Simulation summary

SevenNet-0 (machine-learned potential) run on 1T-PtSSe (remark: doubtful: it includes the strain energy of another functional's geometry) finished: energy of formation = -0.3 eV per atom